Simulation summary

DFT-LDA run on IrPd₂Zn in I4/mmm finished: theoretical band gap = 0.00 eV
HSE run on hexagonal WC, [0001], [112̄0] shear strain component = +6.75% finished: frequency of the lowest Γ-point optical mode (negative values denote imaginary frequencies) = 513.8 cm⁻¹
r²SCAN0 run on Ca6Se3TeS2 in C2/m finished: theoretical band gap = 3.81 eV
r²SCAN run on NbTaWMo in Pmmm finished: calculated density = 13.74 g cm⁻³, mean nearest-neighbour distance = 2.789 Å, lattice parameter a = 3.221 Å, b lattice parameter = 4.554 Å, c-axis lattice parameter = 4.561 Å, Nb-site bond length averaged over the 8 nearest neighbours = 2.790 Å; vs experiment: NbTaWMo (bcc, Im-3m): density = 13.7 g/cm³
HISS run on RbGeH₃ in P2₁/m finished: cell volume per atom = 19.0 Å3/atom
HSE run on Sc₂InAlN₄ in P2/m finished: theoretical band gap = 2.58 eV
vdW-DF-cx run on Ca₄CoCuAg₂N₂ in I4/mmm finished: magnetic moment = 0.11 μ_B/atom
PBEsol+D3 run on Cd4SSe2Te in P-4m2 finished: formation enthalpy = -0.49 eV/atom